{"formula": "BaAsS3", "sg": "P2_1/c", "xc": "r2SCAN+rVV10", "electron mass (at 25° from the normal to the bc plane) [m_e]": 1.2, "electron mass (along b) [m_e]": 5.1, "electron mass (at 5° from [10−1]) [m_e]": 11}
{"formula": "AgZnF5", "sg": "C2/c", "xc": "DFT-r2SCAN", "nearest neighbours (Zn–F) [Å]": 1.86, "nearest neighbours (Ag–F) [Å]": 1.93}
{"formula": "NbV2Pd9", "sg": "P4/mmm", "xc": "DFT-r2SCAN", "log moment slope with log volume": 0.88, "hydrostatic bulk modulus [GPa]": 187}
{"formula": "RbAgSe", "sg": "P-6m2", "xc": "r2SCAN+rVV10", "volume [Å³ per atom]": 29}